- Rb3Sr2CeO6 [C2/m]: DFT-r2SCAN magnetisation 0.051 T, spin polarisation at Fermi level -100 %
- ZrTi2PtN [No. 123]: DFT-r2SCAN magnetisation 0.025 T, spin polarisation at Fermi level 14 %
- TiFeCo2Ir2Al2 [No. 115]: DFT-r2SCAN magnetisation 0.67 T, spin polarisation at Fermi level 100 %
- V2MnCo9 [No. 123]: DFT-r2SCAN magnetisation 1.15 T, spin polarisation at Fermi level -75 %